crystal	system	theory	remark	result
Si(100)-(2×1)-H with singly H-terminated dimer atoms	reaction Si-H* + SbCl3 → Si-SbCl2* + HCl (ligand exchange on a hydrogen-ended surface), lateral cell area of 1.18 nm²	transition-state theory on rev-vdW-DF2//r2SCAN+rVV10	not checked against measurements; a lower path may exist	log10 of the rate constant in s⁻¹ from the adsorbed state at 300 °C -1.2; log10 of the rate constant in s⁻¹ from the adsorbed state at 400 °C 1.0
reaction NbH3Cp2* → NbH2Cp2* + H* on Si-terminated NbSi2(10-12) precovered with 4.9 I per nm²	lateral cell area: 2.05 nm²	r2SCAN+rVV10//rev-vdW-DF2	the same calculation in rev-vdW-DF2 missed its lab check on clean surfaces' barriers; the surface itself rearranges	activation energy (E$_a$) relative to the adsorbed reactant state 0.79 eV
Ga-Zn-O in the amorphous phase (Ga:Zn at. ratio 1:2)	Ga atom (bonded to 4 O at 1.82 to 1.88 Å), pristine, quenched model 6	LAK on r2SCAN geometries	such values missed their lab check; a learned potential made the glass	⁷¹Ga QCC (C_Q) -7.3 MHz
amorphous ZnSnO3	one Ne atom, at one cell's bottleneck, centred 1.04 Å from the nearest atom of the undisturbed glass, closest contact Ne to Zn 2.11 Å, at the transition state	r2SCAN+rVV10	a learned potential made the glass; bonds of the glass change; the gas only turns or shifts at the saddle	maximum guest harmonic frequency in the frozen-host approximation 290 cm^-1; harmonic vibrational frequency of the guest's 2nd highest mode with the glass atoms frozen 260 cm^-1